DFT results

Within ωB97M-V//r²SCAN+rVV10, H2O adsorbed on OH-terminated amorphous SiO2 (4.1 OH nm⁻²) (coverage 0.69 per nm², intact) (remark: the same calculation in r2SCAN+rVV10 missed its lab check; one small patch, and a learned potential made the glass; the surface is metastable, as it has a lower form) is found to have an adsorption energy (negative if bound) of -0.71 eV.